When MgCd₂ZnO₄ (R3m) is calculated with r2SCAN, the E_form is -1.65 eV per atom.

When Zr₂PdNiZn₂In₂ (P4̄m2) is calculated with BEEF-vdW, the E_form is -0.35 eV per atom.

We ran LDA on Ir₂CoNiGe₈ (I4/mmm) (remark: doubtful: it includes the strain energy of another functional's geometry) and found that its E_form is -0.24 eV per atom.

When BaCu₂Bi₂ (P4/nmm) is calculated with r2SCAN, the E_form is -0.39 eV per atom.

When GeBiO₂I (I4mm) is calculated with r2SCAN, the E_form is -1.08 eV per atom.

When AgInTe2O8 (C2/m) is calculated with r2SCAN, the E_form is -0.93 eV per atom.

When Pt₅InSi (P4/mmm) is calculated with PET-MAD-S 1.6 (machine-learned potential), the E_form is -0.60 eV per atom.

When Co3Rh (Pm-3m) is calculated with PET-OMat-S (machine-learned potential), the E_form is 0.05 eV per atom.

We ran rev-vdW-DF2 on SrSbAs₂ (C2/m) (remark: doubtful: it includes the strain energy of another functional's geometry) and found that its E_form is -0.51 eV per atom.

When ZrNb2Se4Te2 (P3m1) is calculated with rVV10, the E_form is -0.77 eV per atom.

When MoCu2Al (P2/m) is calculated with SevenNet-l3i5 (machine-learned potential), the E_form is 0.10 eV per atom.

When Ca₃MgC₆ (Pm) is calculated with PBEsol, the E_form is -0.04 eV per atom.

We ran HSE06 on YTlGeI₆ (P312) and found that its E_form is -1.08 eV per atom.

We ran r2SCAN on Hf3Si4C7 (R3m) and found that its E_form is -0.20 eV per atom.

We ran AM05 on Fe7Ga (I4/mmm) (remark: doubtful: it includes the strain energy of another functional's geometry) and found that its E_form is -0.05 eV per atom.

We ran PET-OMat-S (machine-learned potential) on B5N2P2As (I-4m2) and found that its E_form is -0.14 eV per atom.

When NaLaIn₂Br₆ (R3) is calculated with LAK (remark: doubtful: it includes the strain energy of another functional's geometry), the E_form is -1.78 eV per atom.

When TiWMoSi₆ (Fmm2) is calculated with PBEsol, the E_form is -0.53 eV per atom.

We ran mBEEF on CsBiSeTe (R3m) and found that its E_form is -0.73 eV per atom.

When SrPbMo₂O₈ (I4̄) is calculated with PBEsol, the E_form is -2.26 eV per atom.

We ran HSE06 on Rb₂CaCd₂O₄ (C2/m) (remark: doubtful: it includes the strain energy of another functional's geometry) and found that its E_form is -1.47 eV per atom.

When W3V (Cmmm) is calculated with RPA@r²SCAN, the E_form is -0.05 eV per atom.

We ran r²SCAN+rVV10 on SrAl2O4 (P21/m) and found that its E_form is -3.33 eV per atom. In experiments on SrAl2O4 (SOL-A), the formation enthalpy is -559.4 kcal/mol (298 K).

When GaBNP (P3m1) is calculated with r²SCAN-L, the E_form is -0.12 eV per atom.